Simulation summary

* 4H-carborundum in P63mc, Na on the Si site (NaSi), 4H, Si(k) site, q = -3, defect concentration 1×10²⁰ cm⁻³, free-carrier scattering neglected, directionally averaged: r²SCAN + T-matrix and Boltzmann transport (remark: this method missed its lab check on dopants that give free carriers; the defect's scattering is probably a little low) reduction in lattice thermal conductivity at 300 K 48 %, additional thermal resistivity at 300 K 2.1 m K/kW